Simulation summary

compound & symmetry & experiment & theory & result \\
\hline
NbMoS$_{4}$ & P-6m2 & - & r²SCAN+rVV10 & first-neighbor distance r(Mo–S) 2.42 Å; first-neighbor distance r(Nb–S) 2.46 Å \\
AgAlCl$_{5}$ & C2/c & - & r²SCAN+rVV10 shifted to the HSE06 gap & calculated absorption onset relative to the band gap 0.00 eV; E$_{onset}$ (direct absorption, α = 10/μm) 1.48 eV; absorption coefficient at 589 nm from direct transitions 3.9 per μm; theoretical maximum power conversion efficiency of a 0.5 μm thick solar cell from direct absorption 31.3 % \\
CuPSe$_{3}$ & C2/m & - & r²SCAN+rVV10 & mean atoms-in-molecules (AIM) charge on Cu 0.57 e; mean atoms-in-molecules (AIM) charge on P 0.40 e; mean atoms-in-molecules (AIM) charge on Se -0.32 e \\
TiMnSi & P-62m & - & r2SCAN meta-GGA & site-resolved magnetic moment (Ti) -0.52 μ_B; site-resolved magnetic moment (Mn) 3.07 μ_B \\
CsSb$_{2}$Br$_{7}$ & P-1 & - & r²SCAN+rVV10 & n(Cs 5p) per atom summed over filled states 6.0; normalized first moment of the occupied Cs 5p projected density of states about the VBM -6.97 eV; n(Sb 5s) per atom summed over filled states 1.9; normalized first moment of the occupied Sb 5s projected density of states about the VBM -7.48 eV; n(Sb 5p) per atom summed over filled states 2.2; n(Br 4p) per atom summed over filled states 5.4 \\
Lu7Te & Cmcm & - & r2SCAN meta-GGA & ρλ product along the least favorable axis 77.6 ×10⁻¹⁶ Ω m² \\
MgPt$_{4}$Zn$_{8}$ & I4/mmm & - & r2SCAN meta-GGA & cell volume per atom 16 Å^3/atom \\
cobalt(IV) oxide & C2/m & - & r²SCAN+U+rVV10 & energy above the convex hull 200 meV/atom; crystal density 5.07 g/cm^3 \\
K2ZnNiF6 & Fm-3m & - & r²SCAN+U & magnetic moment per atom 0.0 μ_B/atom \\
PtAl$_{6}$Si$_{2}$ & P-62m & - & r2SCAN meta-GGA & Pt 5d contribution to N(E$_{F}$) in states per eV per Pt atom 0.10; Al 3p contribution to N(E$_{F}$) in states per eV per Al atom 0.16; Si 3p contribution to N(E$_{F}$) in states per eV per Si atom 0.10 \\
SrPb5Br12 & C2/m & - & r²SCAN shifted to the HSE06 gap + SOC & E$_{onset}$ (direct absorption, α = 1/μm) 3.02 eV; calculated absorption onset relative to the band gap 0.18 eV; E$_{onset}$ (direct absorption, α = 10/μm) 3.62 eV; absorption coefficient at 589 nm from direct transitions 0.00 per μm; theoretical maximum power conversion efficiency of a 0.5 μm thick solar cell from direct absorption 4.4 % \\
CoSn$_{2}$Br$_{6}$ & C2/c & - & r²SCAN+U+rVV10 & unsigned on-site spin magnetic moment (Co, w/ SOC) 2.61 μ_B \\
Sr3Ca5Mn5Ti3O24 & P1 & - & r²SCAN+U & opposite-spin valence band edge below the VBM 0.04 eV; width of the fully spin-polarized energy window above the CBM 0.00 eV \\
Sr$_{2}$Ag$_{3}$Au$_{2}$ & C2/m & - & r2SCAN meta-GGA & volume-normalised absorption cross-section of a small spherical particle in water over 400–700 nm 34 μm²/μm³; volume-normalised absorption cross-section of a small spherical particle in water over 700–1350 nm 5.5 μm²/μm³ \\
ordered Mg$_{0.5}$Hg$_{0.5}$S & P3m1 & - & r2SCAN meta-GGA & formation enthalpy -0.9 eV/atom \\
Pd & I4/mmm & Pd (Fm-3m): band gap = 0 eV (a metal, no gap) & HSE06 hybrid DFT & calculated energy gap 0.0 eV \\
CsF$_{4}$ & P2$_{1}$/c & - & r2SCAN meta-GGA & conduction-band effective mass along b 7.9 m₀ \\
CsZnPuSe$_{3}$ & Cmcm & - & HSE06 hybrid DFT & calculated energy gap 2.1 eV \\
ScZr2InN & P4/mmm & - & r2SCAN meta-GGA & formation enthalpy -1.1 eV/atom \\
Na3AuIn3O8 & C2/m & - & r2SCAN meta-GGA & effective mass m$_{n}$* for electrons 15° away from the a axis 0.70 m₀; conduction-band effective mass along b 1.6 m₀; m$_{e}$* (15° from c*) 2.2 m₀ \\
CaIrGe2 & Immm & - & r2SCAN meta-GGA & Ca 3d contribution to N(E$_{F}$) in states per eV per Ca atom 0.37; Ir 5d contribution to N(E$_{F}$) in states per eV per Ir atom 0.54; Ge 4s contribution to N(E$_{F}$) in states per eV per Ge atom 0.039; Ge 4p contribution to N(E$_{F}$) in states per eV per Ge atom 0.45 \\
Na$_{4}$AuTl & Fmmm & - & r2SCAN meta-GGA & G 7.6 GPa; Young's modulus 20.4 GPa; Poisson's ratio 0.34; crystal density 5.19 g/cm^3; bulk modulus 20.4 GPa; A^U 4.9 \\
Sc2ZrSn & P4/mmm & - & r2SCAN meta-GGA & unscreened Drude plasma frequency ħω_p 3.56 eV; lowest bare plasma energy over all polarisations 3.40 eV; lowest plasmon energy 14.78 eV; fraction of incident sunlight absorbed by an opaque specimen 45 %; light transmittance τ$_{v}$ of a 10 nm layer 31 %; spectral extent of optical hyperbolicity 0.00 eV \\
Sr$_{2}$YUO$_{6}$ & P2$_{1}$/c & - & r²SCAN+U & opposite-spin valence band edge below the VBM 1.34 eV; width of the fully spin-polarized energy window above the CBM 0.17 eV \\